Simulation summary

Formula, Space group, Case, Theory, Result
Hf₅AgSn₃, P6₃/mcm, "hafnium-site titanium (TiHf) (7-fold site), on 1 of 20 sublattice sites", r2SCAN, unit-cell edge length a 8.612 Å; c 5.854 Å; ⟨d⟩ from the doped site to its 7 NNs 2.874 Å; atomic volume change ΔΩ/Ω_0 -0.564 %
PtNiCuAl₃, P3m1, "copper-site cadmium (CdCu), on 1 of 6 sublattice sites", r2SCAN, unit-cell edge length a 4.218 Å; c 5.177 Å; ⟨d⟩ from the doped site to its 14 NNs 2.810 Å; atomic volume change ΔΩ/Ω_0 1.999 %